| formula | case | method | remark | d<sub>min</sub>(Hf–N) [Å] | longest Hf–N bond length [Å] | smallest r(Hf–O) to a substrate atom [Å] | longest Hf–O(surf) bond length [Å] | height relative to the topmost heavy atom of the surface before adsorption [Å] |
|---|---|---|---|---|---|---|---|---|
| pristine β-Ga<sub>2</sub>O<sub>3</sub>(010) | Hf atom (bonded to 4 N, and to 2 O of the surface) of intact adsorbed Hf(NMe2)4, coverage 0.73 per nm² | r²SCAN+rVV10 | the surface is metastable, as it has a lower form; partly dissociated, with a bond stretched by over 18%; a bond of the surface opens | 2.10 | 2.52 | 2.05 | 2.14 | 1.6 |